Calculated properties

Within PET-OMat-S (machine-learned potential), RhCo [P-6m2] (+3% biaxial strain in the (0001) plane) is found to have a lowest ω$_{opt}$(Γ) (< 0 if imaginary) of 162.6 cm⁻¹.